Formula	Case	Method	Remark	Thermodynamic energy threshold E_thr at 0 K [eV]
the gas-phase dissociative ionization e⁻ + PH2Br → PHBr + H⁺ + 2 e⁻	-	ωB97M-V//ωB97X-D3(BJ)	not checked against measurements	16.73
gas-phase dissociative electron attachment e⁻ + TaF4(SMe) → TaF3(SMe)⁻ + F	-	r²SCAN-D4//ωB97X-D3(BJ)	not checked against measurements	4.78
gas-phase ion-pair formation e⁻ + SiH3(Me-amd) → SiH3⁺ + Me-amd⁻ + e⁻	Me-amd: N,N'-dimethylacetamidinato	r²SCAN-D4//ωB97X-D3(BJ)	not checked against measurements	10.32
process e⁻ + Ni(C2H4)(CO)3 → Ni(C2H4)(CO)2⁻ + CO (DEA, gas phase)	-	r²SCAN-D4//ωB97X-D3(BJ)	not checked against measurements; the double hybrid and the other functionals disagree	0.39